{"formula": "beta-Ga2O3", "case": "pair made of a Ca atom occupying a Ga lattice site and a N atom occupying an O lattice site, charge +3, spin 1/2, on the O site with 3 Ga at a mean 1.91 Å and the Ga site with 6 O at a mean 2.00 Å, about C1 symmetry, nucleus: N with 2 O at 1.33 to 1.36 Å and 1 Ga at 2.24 Å, part of the defect and with the most spin", "xc": "DD-PBE0 on HSE06 geometries", "isotropic hyperfine parameter A_iso of ¹⁴N [MHz]": 43.7, "¹⁴N anisotropic hyperfine constant b (A∥ = a + 2b) [MHz]": 38.9, "¹⁴N quadrupole coupling constant e²qQ/h [MHz]": 4.50, "spin-up minus spin-down electron count in the atom's Voronoi cell [electrons]": 0.645}